First-principles data

trigonal SrLaZn2Si2 [No. 164], (0001) facet, Sr termination above ZnSi
functional: r²SCAN
WF: 3.18 eV

monoclinic BaZn2(AsO4)2 [No. 14], La_Ba defect
functional: r²SCAN with HSE06 band edges
no. of unpaired electrons for defect charge +1: 0.00
no. of unpaired electrons for defect charge 0: 1
no. of unpaired electrons for defect charge -1: 0.00

orthorhombic Mg3MoN4 [No. 31], Nb_Mo defect
functional: HSE
remark: further charges may be stable
charge-state transition level (+3/0) referenced to the VBM: 0.50 eV
charge-state transition level (+3/0) under the CBM: 3.76 eV
charge-state transition level (0/-1) referenced to the VBM: 0.67 eV
charge-state transition level (0/-1) under the CBM: 3.58 eV

rhombohedral In6MoO12 [No. 148], (11-20) facet, In termination above O, O, In and O, from the bulk band edges
functional: r²SCAN
electron affinity χ: 3.36 eV

monoclinic BaCrF6 [No. 12], (11-1) facet, 2 F termination above BaCrF2, from the bulk band edges
functional: HSE
electron affinity χ: 6.51 eV

orthorhombic La4N2S3 [No. 58], (100) facet, half a plane of S termination above N, from the bulk band edges
functional: r²SCAN
VBM depth below vacuum: 4.68 eV

rhombohedral ordered Ga1.5Al0.5O3 [No. 148], Mg_Al defect
functional: r²SCAN with HSE06 band edges
ZPL (e⁻ capture at q = 0): 4.14 eV
Franck–Condon relaxation energy on electron trapping by the 0 charge state: 1.29 eV
average vibrational quantum for electron capture by a centre of charge 0: 58 meV
Huang–Rhys factor S (lower bound, electron capture, q = 0): 22.4
classical barrier for electron capture by multiphonon emission at a center of charge 0: 1.58 eV
emission peak energy for radiative electron capture in charge state 0: 2.85 eV

Sc0.75Mo0.25N [No. 225], random substitutional alloy
functional: r²SCAN
heat of mixing: -99.0 meV per atom
ΔH_mix/[x(1 − x)]: -1.056 eV per shared site
net magnetic spin moment μ_spin: 0.00 μ_B/atom
calculated density: 5.45 g/cc
relative excess volume V^E/V_Vegard: -1.7 %